Computed values

third transition state in the aqueous cleavage of the Si-O bond of Si(OSiH3)3-OH (a cluster model of SiO2) by NH2OH (by its O), 3 further explicit waters, etchant at 1 mol/L, associative path; at this point: Si-O breaks; ωB97M-V/SMD//B3LYP-D4; Si-O Wiberg bond order (bond to the leaving group) 0.21; intrinsic atomic orbital charge on the central Si 1.88 e; intrinsic atomic orbital charge on the leaving O -0.73 e